Within hybrid DFT (HSE06), Fe3ZnGe in R-3m is found to have a computed band gap of 0.00 eV.